First-principles data

W2Mo2Ir3Pt (space group Pmm2, no. 25), neutral missing iridium atom (VIr) (site 3 of 3), 32-atom cell, from the pure elements by GGA-PBEsol → energy of formation 3.81 eV